* ferroelectric orthorhombic hafnium(IV) oxide, defect pair of a N-for-O substitution and a La-for-Hf substitution, ground-state configuration in each charge state: HSE06 (remark: the supercell may bias an open shell's anisotropy; its two charges lie on unlike sites or axes; not checked against measurements) thermodynamic transition level ε(+1/0) relative to the valence band maximum at a hydrostatic volumetric strain of -1.5% 1.890 eV, thermodynamic transition level ε(+1/0) relative to the valence band maximum at a hydrostatic volumetric strain of +1.5% 1.952 eV, (+1/0) charge transition level above the VBM at +2% biaxial strain in the (001) plane 2.041 eV, ε(+1/0) − E_VBM under [100] uniaxial stress at -1% strain 1.898 eV, ε(+1/0) − E_VBM under [100] uniaxial stress at +1% strain 1.940 eV
* gaseous SrMe, name: methylstrontium: binary-encounter-Bethe (BEB) theory on G0W0 levels//ωB97X-D3(BJ) (remark: not checked against measurements) electron-impact TICS at 50 eV 10.0 Å², electron-impact TICS at 70 eV 9.37 Å², electron-impact TICS at 100 eV 8.28 Å², electron-impact TICS at 200 eV 5.80 Å², electron-impact TICS at 500 eV 3.11 Å², electron-impact TICS at 1000 eV 1.82 Å²
* OH-terminated α-Al2O3(0001) with a bridging-OH coverage of 15.3 per nm², reaction O-H* + O-AlEt2* → (O)2AlEt* + C2H6 (later ligand exchange; following O-H* + AlEt3 → O-AlEt2* + C2H6; the grafted Al is bonded to one O and one OH of the surface), 1.37 nm² supercell: ωB97M-V//r2SCAN+rVV10 (remark: not checked against measurements) best-site reaction energy, products separated -1.66 eV
* amorphous La2Si2O7, one H2 molecule, at one cell's lowest site, centred 2.59 Å from the nearest atom of the undisturbed glass, closest contact H to O 2.36 Å: rev-vdW-DF2 on r2SCAN+rVV10 geometries (remark: not checked against measurements; a learned potential made the glass) solution energy (relative to the free gas, negative if bound) -0.03 eV
* amorphous In-Ga-Zn oxide (In:Ga:Zn = 4:1:1), O atom (bonded to 2 In and 1 Zn; 1.85 Å from the defect) at an O vacancy holding two H (charge +2; as one H on metal and a hydroxyl; the missing O was bonded to 4 In; nearest metals In at 2.1 Å, In at 2.3 Å, In at 2.5 Å, In at 2.6 Å and Ga at 3.3 Å): r²SCAN (remark: such values missed their lab check; a learned potential made the glass) C_Q (e²qQ/h) of ¹⁷O 5.06 MHz, asymmetry parameter η of the electric field gradient tensor 0.53
* amorphous In-Ga-Zn-O (In:Ga:Zn = 1:3:6), H atom (of a hydroxyl; nearest O at 0.997 and 1.56 Å; its O has Zn at 1.90 Å (which has 4 O), Zn at 2.21 Å (5 O), In at 2.30 Å (6 O)) at interstitial H (charge -1; as a hydroxyl; nearest metals Zn at 2.3 Å, Zn at 2.4 Å, Ga at 2.6 Å, Zn at 2.6 Å and In at 3.0 Å): r²SCAN (remark: such values missed their lab check, which had only other elements; a learned potential made the glass; metals trap two of the electrons, and in HSE06 such forms are almost never as stable as charge +1; includes a lasting rearrangement of the glass) ²H NMR quadrupolar coupling parameter C_Q 0.191 MHz, asymmetry parameter η of the electric field gradient tensor 0.06
* amorphous In-Ga-Zn-O (In:Ga:Zn = 1:1:2), Zn atom (bonded to 4 O; 2.83 Å from the defect) at interstitial H (charge +1; as a hydroxyl; nearest metals Ga at 2.4 Å, Zn at 2.5 Å, Ga at 2.7 Å, Zn at 2.8 Å and In at 2.9 Å): LAK on r2SCAN geometries (remark: such values missed their lab check; a learned potential made the glass) ⁶⁷Zn NMR quadrupolar coupling parameter C_Q 5.5 MHz
* orthorhombic titanium disilicide (space group Fddd), Re randomly substituted for Ti, Ti-site fraction 36%, overall site fraction 11.9/100: LDA on PBEsol geometries Fermi-level DOS per atom 0.35 states/(eV atom)
* gas-phase reaction Ir(hfac)(CO)2 + SiH2Cl2 → IrH(SiHCl2)(hfac)(CO)2, hfac: hexafluoroacetylacetonate: ωB97X-D3(BJ) Ir Hirshfeld charge (product) 0.13 e
* gaseous RhClBr, name: bromochlororhodium: binary-encounter-Bethe (BEB) theory on Hartree-Fock orbitals with an ωB97M-V threshold (remark: not checked against measurements) ⟨σ_ion v⟩ for Maxwellian electrons at kT_e = 2 eV 2.9e-16 m³/s, ⟨σ_ion v⟩ for Maxwellian electrons at kT_e = 3 eV 2.6e-15 m³/s
* interstitial H near the interfaces of the Si(001)/SiO2/Hf0.5Zr0.5O2 stack, depth 0.6 Å in the amorphous SiO2, from interface 2 (the first interface between SiO2 and Hf0.5Zr0.5O2), 1 O neighbours in charge state +1, 1 Hf in charge state -1: r²SCAN (remark: one site in one model; its depth differs with its charge; the same calculation in HSE06 missed its lab check) E(+1/-1) − E_V, with E_V of Si 0.15 eV
* AbC AcB-stacked antiparallel heterobilayer of CdI2-type ZnCl2 (top) and PtS2 (bottom), stacking listed bottom to top, anions in uppercase, layers strained to a common in-plane lattice constant: HSE06 on r2SCAN+rVV10 geometries (remark: not checked against measurements) calculated electronic band gap 2.67 eV
* tetragonal copper dialuminide (space group I4/mcm), isolated 0.8 nm thick (100) slab, 8-atomic-layer slab with two Al-terminated surfaces, each cleaved 1.09 Å above the underlying Al layer, top side carrying an ordered O adlayer of 3.5 × 10¹⁴ atoms/cm²: RPBE on rescaled r2SCAN geometries (remark: partly reconstructed from the ideal cut) Fermi-level DOS normalized per conductor atom 0.283 states/(eV atom)
* the aqueous cleavage of the Sb-O bond of Sb(OH)2-OSb(OH)2 (a cluster model of the native oxide of a III-V compound of Sb) by H3PO4, 3 further explicit waters, etchant at 1 mol/L, associative path: r2SCAN-D4/SMD//B3LYP-D4 (remark: this method missed its lab check) Gibbs energy of activation at 25 °C taken as the largest increase from the reactants or any preceding minimum 18.7 kJ mol⁻¹, log10 of the Eyring rate constant per bond (s⁻¹) at 25 °C and 1 M etchant 9.5
* amorphous gallium zinc oxide with an atomic Ga:Zn ratio of 1:2, Zn atom (bonded to 4 O; 1.68 Å from the defect) at an O vacancy (charge 0; the missing O was bonded to 4 Zn; nearest metals Zn at 1.7 Å, Zn at 1.8 Å, Zn at 2.0 Å, Zn at 3.1 Å and Zn at 3.3 Å): r²SCAN (remark: not checked against measurements; a learned potential made the glass; with the core hole its sign may differ) initial-state Zn 1s core-level shift (CLS) from the mean Zn binding energy in the defect-free film 0.09 eV, Zn 1s BE shift (initial state only, same atom, defective minus pristine) -0.16 eV
* reaction Al(iPr-amd)Cl* → Al(iPr-amd)* + Cl* on Al/Cu-terminated η2-CuAl(001) (axes b < c < a), iPr-amd: N,N'-diisopropylacetamidinate: rev-vdW-DF2 (remark: this method missed its lab check) forward barrier E_a,fwd, referenced to the adsorbed reactant 0.98 eV
* 4H-SiC (space group P63mc), As on Si's site next to Cl on C's site, in its lowest form at each charge: HSE06 (remark: not checked against measurements) minimum eigenvalue of the elastic dipole tensor P(q = +1), electron chemical potential at the VBM (positive for a defect that expands the host) 21.8 eV, middle principal elastic dipole moment at charge +1, Fermi level at VBM (sign convention: positive expands the crystal) 22.3 eV, elastic dipole tensor, max. principal value (q = +1, E_F at VBM, > 0 for expansion) 24.6 eV
* breaking of the Si-N bond of Si(SiH3)3-NHSiH3 by OH⁻ in water (silicon-rich nitride cluster model), 3 additional explicit H₂O, etchant at 1 mol L⁻¹, associative reaction path: ωB97M-V/C-PCM//B3LYP-D4 (remark: this method missed its lab check; ωB97M-V's Si-N barriers are far below those from measured etch rates) Gibbs energy of activation at 25 °C taken as the largest increase from the reactants or any preceding minimum 60.7 kJ mol⁻¹, log10 of the Eyring rate constant per bond (s⁻¹) at 25 °C and 1 M etchant 2.2
* HfF4(100), reaction Hf* + 4 F* + DME(g) → Hf vacancy + HfF4(DME)(g) (DME = 1,2-dimethoxyethane) at a top Hf atom (originally bonded to 6 F), 1.52 nm² cell: r2SCAN+rVV10 (remark: not checked against measurements) total reaction energy per atom removed 2.13 eV
* pristine (101) facet of anatase TiO2, surface Ti atom (bonded to 5 O, and to Cl of the adsorbate; 0.6 Å below the adsorbate-free surface's top heavy atom) beside reacted SiHCl3 (split into Cl2HSi (on O and Ti) and Cl (on Ti)), surface coverage 0.86 nm⁻²: r2SCAN+rVV10 (remark: other products may be lower) minimum bond distance r_min(Ti–O) 1.89 Å, largest bonded Ti–O distance 2.17 Å, interatomic distance of the Ti-Cl bond (substrate to adsorbate) 2.28 Å
* hafnon (hafnium(IV) silicate), Sc-for-Hf substitution, total magnetic moment 2 μB for q = +1 and 1 μB for q = 0: HISS (remark: the same atoms are lower as another defect; such values missed their lab check) effective phonon energy at charge +1, +1/0 configuration coordinate 35 meV, relaxation energy in charge state 0, from the equilibrium geometry of charge state +1 1.55 eV, Huang–Rhys factor in charge state 0, starting from the geometry of charge state +1 34, effective phonon energy at charge 0, +1/0 configuration coordinate 40 meV, spectral width of the emission at T = 0 K (e⁻ capture, initial q = +1) 0.60 eV
* HCl adsorbed on a silicon-terminated CoSi2(111) slab precovered with 10.8 hydrogen atoms per nm², supercell area of 1.12 nm²: rev-vdW-DF2 net Bader charge of the adsorbate -0.04 e, ΔWF on adsorption 0.25 eV, maximum harmonic vibrational wavenumber of the adsorbate 2533 cm^-1
* ordinary near-interfacial Si-Si bond in atomistic model 2 of SiO2 on a Si(001) substrate, 1.9 Å into the Si from interface 1, total charge 0, reaction: Si-Si + NH3 → Si-NH2 + H-Si: r²SCAN (remark: one path at one site in one model; an end point may not be fully relaxed; more than one step, with one saddle converged; not checked against measurements) reverse activation energy 1.96 eV
* alpha-quartz silicon(IV) oxide, defect pair of a C-for-O substitution and an As-for-Si substitution, ground-state configuration in each charge state: HSE06 (remark: not checked against measurements) formation enthalpy change ΔH_f of the defect (q = -1, E_F = E_VBM) at -1.5% hydrostatic volumetric strain 100 meV, formation enthalpy change ΔH_f of the defect (q = -1, E_F = E_VBM) at +1.5% hydrostatic volumetric strain -95 meV, formation enthalpy change of the defect in charge state -1 with -2% equibiaxial strain in the (001) plane, Fermi energy at the valence-band edge 389 meV, formation enthalpy change of the defect in charge state -1 with +2% equibiaxial strain in the (001) plane, Fermi energy at the valence-band edge -354 meV, formation enthalpy change of the defect in charge state -1 with uniaxial loading along [100] to -1% strain, preferred orientation, Fermi energy at the valence-band edge 21 meV, formation enthalpy change of the defect in charge state -1 with uniaxial loading along [100] to +1% strain, preferred orientation, Fermi energy at the valence-band edge -138 meV